Simulation summary

rev-vdW-DF2 predicts that SiH2I2 on Si-terminated NbSi2(10-12) with a preadsorbed N(CH3)2 density of 3.9 × 10¹⁴ cm⁻² (1.53 nm² of surface per periodic cell) (remark: an adsorbed state may be short-lived; it may split as it lands) has an intra-adsorbate I–Si bond length of 2.46 Å and an intra-adsorbate Si–H bond length of 1.49 Å.